{"formula": "clean Mo(110) surface", "case": "reaction MoCl5 → MoCl4* + Cl* at a full inhibitor layer of octylphosphonic acid (bound by OctPO3H2 → PC8H18O3* + ½ H2; 5.9 per nm²), 1.54 nm² cell, gas at 10 Pa", "xc": "transition-state theory on optB88-vdW//r2SCAN+rVV10", "remark": "not checked against measurements; from a constrained structure, not a true saddle; the adsorbed precursor is ionized, so this holds only at about one per cell; the final products' energy is unknown; with estimated vibrations", "log₁₀ of the net reaction rate per surface site (s⁻¹) at 250 °C, side reactions ignored": -73.3, "log₁₀ of the net reaction rate per surface site (s⁻¹) at 400 °C, side reactions ignored": -57.3, "log₁₀ of the net reaction rate per surface site (s⁻¹) at 550 °C, side reactions ignored": -47.0}
{"formula": "bare TiN(100) surface", "case": "reaction [C2H5S2]* + Ru(EtCp)2 → EtCp* + [C2H5S2]Ru(EtCp)* (Ru(EtCp)2 = bis(ethylcyclopentadienyl)ruthenium) at a full inhibitor layer of 1,2-ethanedithiol (bound by ethanedithiol → C2H5S2* + ½ H2; 3.4 per nm²), less one molecule per cell,, 1.78 nm² cell", "xc": "optB88-vdW//r2SCAN+rVV10", "remark": "not checked against measurements; other bonds change too; the reference layer relaxed to a lower form", "reaction energy before product desorption, relative to the separated reactants [eV]": -0.04}